According to r2SCAN+rVV10, ZrTiTe2 (P-6m2) has a density of 7.27 g/cm3, an E_hull (compound itself excluded from the hull) of 48 meV/atom, an atomisation energy per atom of 4.88 eV per atom and a DOS at E_F of 0.17 per eV per atom.

At the r2SCAN level, V3W13SnAs (No. 107) shows a density of 15.67 g/cm3, an E_hull (compound itself excluded from the hull) of 70 meV/atom, an atomisation energy per atom of 6.93 eV per atom and a DOS at E_F of 0.45 per eV per atom.

According to r2SCAN+rVV10, HfZr3O (No. 221) has a density of 8.42 g/cm3, an E_hull (compound itself excluded from the hull) of 38 meV/atom, an atomisation energy per atom of 6.71 eV per atom and a DOS at E_F of 0.67 per eV per atom.

At the r2SCAN level, Er3Zn6Si2 (R-3m) shows a density of 7.93 g/cm3, an E_hull (compound itself excluded from the hull) of 48 meV/atom and a DOS at E_F of 0.35 per eV per atom.

According to r2SCAN, RhVO4 (rhodium vanadate) (No. 109) has a density of 5.96 g/cm3 and an atomisation energy per atom of 5.41 eV per atom.

At the r2SCANh level, Cd16InGe8Si8P31 (No. 1) shows a density of 4.34 g/cm3.

At the r2SCAN level, LiCr4N5 (R-3m) shows a density of 5.33 g/cm3, an E_hull (compound itself excluded from the hull) of 73 meV/atom, an atomisation energy per atom of 4.68 eV per atom and a DOS at E_F of 0.54 per eV per atom.

At the r2SCAN level, Ti5Ge3 (No. 193) shows a density of 5.92 g/cm3, an E_hull (compound itself excluded from the hull) of -44 meV/atom, an atomisation energy per atom of 5.12 eV per atom and a DOS at E_F of 0.55 per eV per atom.

At the r2SCAN level, CdGa32Al3N36 (No. 143) shows a density of 5.92 g/cm3, an E_hull (compound itself excluded from the hull) of 40 meV/atom, an atomisation energy per atom of 4.50 eV per atom and a DOS at E_F of 0.14 per eV per atom.

At the PBEsol level, Eu4Hf13N21 (No. 12) shows a density of 11.25 g/cm3, an E_hull (compound itself excluded from the hull) of 19 meV/atom and a DOS at E_F of 0.68 per eV per atom.

At the r2SCAN level, GdTiNbO6 (Pna21) shows a density of 6.07 g/cm3 and an atomisation energy per atom of 6.96 eV per atom.

According to r2SCAN, Ni4GeAs (Pnma) has a density of 8.86 g/cm3, an E_hull (compound itself excluded from the hull) of 46 meV/atom, an atomisation energy per atom of 4.45 eV per atom and a DOS at E_F of 0.32 per eV per atom.

At the r2SCAN+rVV10 level, KBa5Sc4Sn4 (No. 123) shows a density of 4.25 g/cm3, an E_hull (compound itself excluded from the hull) of 53 meV/atom, an atomisation energy per atom of 3.65 eV per atom and a DOS at E_F of 0.56 per eV per atom.

At the r2SCAN level, Ba3MnTa2O9 (P-3m1) shows a density of 7.68 g/cm3, an E_hull (compound itself excluded from the hull) of -52 meV/atom and an atomisation energy per atom of 6.55 eV per atom. As measured, it has a density of 7.709 g/cm³ (hexagonal perovskite, ceramic, X-ray density).

At the r2SCAN level, Hf12Re5Os4Au5 (No. 123) shows a density of 17.40 g/cm3, an E_hull (compound itself excluded from the hull) of 14 meV/atom, an atomisation energy per atom of 6.88 eV per atom and a DOS at E_F of 0.47 per eV per atom.

According to r2SCAN, Y2AgSi3 (P6/mmm) has a density of 5.14 g/cm3, an E_hull (compound itself excluded from the hull) of -10 meV/atom, an atomisation energy per atom of 4.85 eV per atom and a DOS at E_F of 0.31 per eV per atom.

At the HSEsol level, LiGdMg14Se16 (No. 139) shows a density of 4.47 g/cm3 and an E_hull (compound itself excluded from the hull) of 13 meV/atom.

At the r2SCAN level, Ti8MoC6Sb2 (No. 8) shows a density of 5.73 g/cm3, an E_hull (compound itself excluded from the hull) of 28 meV/atom and a DOS at E_F of 0.51 per eV per atom.

At the r2SCAN+rVV10 level, Si4B6O17 (No. 5) shows a density of 1.41 g/cm3, an E_hull (compound itself excluded from the hull) of 131 meV/atom and an atomisation energy per atom of 6.57 eV per atom.

At the r2SCAN level, Pb2CuBS4 (No. 82) shows a density of 6.32 g/cm3, an E_hull (compound itself excluded from the hull) of 116 meV/atom and an atomisation energy per atom of 3.88 eV per atom.

According to r2SCAN+rVV10, PdThS3 (Pnma) has a density of 6.98 g/cm3, an E_hull (compound itself excluded from the hull) of 26 meV/atom and an atomisation energy per atom of 5.54 eV per atom.

According to r2SCAN+rVV10, greenockite (cadmium sulfide) has a density of 4.79 g/cm3, an E_hull (compound itself excluded from the hull) of -396 meV/atom and an atomisation energy per atom of 2.98 eV per atom. In the lab, CdS (P63mc) shows a density of 4.82 g/cm³ (hexagonal, 298 K) and a cohesive energy of 538 kJ/mol (heats of formation).

At the r2SCAN+rVV10 level, CdZn2Be2S5 (No. 5) shows a density of 3.87 g/cm3, an E_hull (compound itself excluded from the hull) of 26 meV/atom and an atomisation energy per atom of 3.79 eV per atom.

According to r2SCAN+rVV10, K3Al12O4N10 (No. 111) has a density of 2.41 g/cm3, an E_hull (compound itself excluded from the hull) of 131 meV/atom, an atomisation energy per atom of 5.50 eV per atom and a DOS at E_F of 0.11 per eV per atom.

According to r2SCAN, PdPtSe2 (P21/c) has a density of 9.50 g/cm3, an E_hull (compound itself excluded from the hull) of 8 meV/atom and an atomisation energy per atom of 4.09 eV per atom.

At the r2SCAN level, marcasite-type nickel diselenide shows a density of 6.42 g/cm3, an E_hull (compound itself excluded from the hull) of -32 meV/atom and an atomisation energy per atom of 3.56 eV per atom. Experiment gives it a density of 6.72 g/cm³ (kullerudite, calculated from cell, X-ray).

According to r2SCAN+rVV10, Co3CuGa4 (No. 123) has a density of 9.06 g/cm3, an E_hull (compound itself excluded from the hull) of 41 meV/atom, an atomisation energy per atom of 4.06 eV per atom and a DOS at E_F of 0.30 per eV per atom.

At the r2SCAN level, Mo26Sb (No. 166) shows a density of 10.06 g/cm3, an E_hull (compound itself excluded from the hull) of 148 meV/atom, an atomisation energy per atom of 5.37 eV per atom and a DOS at E_F of 0.61 per eV per atom.

According to r2SCAN, CuSi17As3 (No. 6) has a density of 2.92 g/cm3, an E_hull (compound itself excluded from the hull) of 68 meV/atom, an atomisation energy per atom of 4.35 eV per atom and a DOS at E_F of 0.01 per eV per atom.

At the r2SCAN+rVV10 level, ordered Ba0.2Sr0.8O (No. 87) shows a density of 5.30 g/cm3, an E_hull (compound itself excluded from the hull) of 20 meV/atom and an atomisation energy per atom of 5.40 eV per atom.

According to PBEsol, RbLiGaSbTeO8 (P-4) has a density of 5.60 g/cm3 and an E_hull (compound itself excluded from the hull) of 56 meV/atom.

According to PBEsol, Hf4Ge2Si4SbTe (No. 38) has a density of 9.33 g/cm3, an E_hull (compound itself excluded from the hull) of 18 meV/atom and a DOS at E_F of 0.26 per eV per atom.